Computed values

Formula, Case, Theory, Total intrinsic atomic orbital (IAO) charge on the outer waters [e]
[Co(C2H3N)(H2O)5]2+ (solvent: water), "octahedral, quartet, ligand bound by 1 N; ligand, in any protonation state: acetonitrile", ωB97M-V/SMD//B3LYP-D4 with 12 explicit outer waters, 0.46
[Ni(C2H5O7P2)(H2O)4]⁻ anion in water, "octahedral, triplet, ligand bound by 2 phosphoryl O, protonated at alcohol O and phosphoryl O; ligand, in any protonation state: 1-hydroxyethane-1,1-diphosphonate", ωB97M-V/SMD//B3LYP-D4 with 12 explicit outer waters, -0.19